* a Si dangling bond (backed by one Ge, one O and one Si) near the interface of HfO2/SiO2 on Si0.5Ge0.5(001) strained to Si, 0.4 Å into the Si0.5Ge0.5 from interface 4, the lower (001) face of Si0.5Ge0.5 against SiO2, total charge +1, reaction: Si-H + H in a bond of the channel → bare Si + H2: HSE06 (remark: one path at one site in one model; this method missed its lab check) energy barrier from the initial state to the transition state 1.22 eV, reverse barrier 0.89 eV, reaction energy 0.33 eV
* Zn(C$_{2}$H$_{5}$)$_{2}$* on C$_{2}$H$_{5}$-precovered Mo(110), 3.6 C$_{2}$H$_{5}$ nm⁻², 1.12 nm² cell: rev-vdW-DF2 (remark: this method missed its lab check on clean surfaces; the layer rearranges into a higher form than its reference, and a lower one may exist; an adsorbed state may be short-lived; it may split as it lands) change in adsorption energy relative to the clean surface (positive = weaker binding) 0.48 eV
* elementary step SiH$_{4}$* → SiH$_{3}$* + H* on CoSi(100) (Co/Si termination, Cl precoverage 8.5 nm⁻²), 1.17 nm² cell: optB88-vdW//rev-vdW-DF2 (remark: not checked against measurements; the surface itself rearranges) energy of reaction with all species adsorbed separately 0.55 eV
* amorphous SiO$_{2}$ with 4.1×10¹⁴ OH/cm², Mo(CO)6 adsorbed on a full inhibitor layer of benzotriazole (bound by benzotriazole + OH* → C6H4N3* + H2O; 2.1 per nm²), less one molecule per cell,, 1.45 nm² cell, gas at 10 Pa: transition-state theory on optB88-vdW//r2SCAN+rVV10 (remark: not checked against measurements; one patch of a glass that a learned potential made; the reference layer relaxed to a lower form; the slab has a lower form; with estimated vibrations) log10 θ$_{eq}$ of the intact molecule at 250 °C, neglecting reactions -5.9
* α-germanium selenide, point defect O$_{\mathrm{i}}$, in the growth that favours it most, with chemical potentials relative to the elements of -2.85 eV for O: r2SCAN+rVV10 with HSE06 band edges (remark: a lower state may be missing; not checked against measurements) defect formation energy at the valence band maximum (q = 0) 1.40 eV, defect formation energy at the valence band maximum (q = -1) 2.65 eV, defect formation energy at the valence band maximum (q = -2) 3.33 eV, E$_{form}$ (E$_{F}$ at midgap) 1.40 eV
* bare Cu(111), reaction Hf(OtBu)4 → C16H35HfO4* + H* (by C-H scission; Hf(OtBu)4 = tetrakis(tert-butoxo)hafnium) at a full inhibitor layer of ethanol (bound by EtOH → C2H5O* + ½ H2; 4.7 per nm²), less one molecule per cell,, 1.48 nm² cell: rev-vdW-DF2//r2SCAN+rVV10 (remark: not checked against measurements; the inhibitors move aside, over an unknown barrier) saddle-point energy relative to the isolated reactants 1.00 eV, activation barrier relative to the adsorbed state 1.77 eV, TS energy on the inhibited surface relative to that on the uninhibited surface, each at its best site 0.53 eV, energy of the adsorbed products relative to the separated reactants 0.36 eV
* Lu5Pt3 (P63/mcm), r2SCAN structure: r2SCAN + Boltzmann transport with a constant relaxation time (remark: this method missed its lab check on Hall coefficients for a constant mean free path; a component's sign depends on the scattering that is assumed) ordinary Hall coefficient for B ∥ a and ω$_{cτ}$ ≪ 1 at 295 K (R$_{H}$ < 0 for electrons) 2.52 ×10⁻¹⁰ m³/C, low-field ordinary Hall coefficient R$_{H}$ at 295 K for B ∥ c 0.765 ×10⁻¹⁰ m³/C, directionally averaged low-field Hall coefficient R$_{0}$ at T = 295 K 1.94 ×10⁻¹⁰ m³/C
* 10-cation-layer free-standing (010) slab of C2/m θ-Al$_{2}$O$_{3}$, indexed on a 11.8 × 2.9 × 5.6 Å cell, bare: r2SCAN+rVV10 (remark: not checked against measurements; the k-mesh can miss a band edge) mean IE of the two faces 6.64 eV, χ (mean of both faces) 3.14 eV, theoretical band gap (counting any surface states) 3.50 eV
* MoP$_{4}$ (molybdenum tetraphosphide) (C2/c), r2SCAN structure, axes a < c < b: PBEsol + Boltzmann transport with a constant relaxation time (remark: the same calculation in r2SCAN missed its lab check on Hall coefficients for a constant mean free path; a component's sign depends on the scattering that is assumed) directionally averaged low-field Hall coefficient R$_{0}$ at T = 295 K -4.48 ×10⁻¹⁰ m³/C
* first transition state in the aqueous cleavage of the Si-N bond of Si(OH)3-N(CH3)2 (a cluster model of SiCN) by acid hydrolysis with H3O⁺, 3 further explicit waters, etchant at 1 mol/L, associative path; at this point: Si-O forms: B3LYP-D4/C-PCM Si(central)–N(leaving) bond length 1.898 Å, imaginary frequency (absolute value) 127 cm^-1, Si···O distance for the bond being formed 2.253 Å, angle between the forming bond and the leaving-group bond 176 degrees
* amorphous InGaZnO4, 24 Ga atoms, defect-free, quenched sample 4: r2SCAN (remark: such values missed their lab check; a learned potential made the glass) avg. ⁷¹Ga QCC magnitude (C_Q, all sites) 16.1 MHz, average magnitude of C_Q(⁷¹Ga) for the 17 Ga atoms bonded to 4 O 17.6 MHz, average magnitude of C_Q(⁷¹Ga) for the 5 Ga atoms bonded to 5 O 13.2 MHz
* breakup of the free negative ion MoCl$_{3}$Br$_{2}$⁻ into MoCl$_{3}$Br⁻ and Br fragments: ωB97M-V//ωB97X-D3(BJ) (remark: not checked against measurements; unsure, as CCSD(T) disagrees) dissociation energy (T = 0 K) 2.50 eV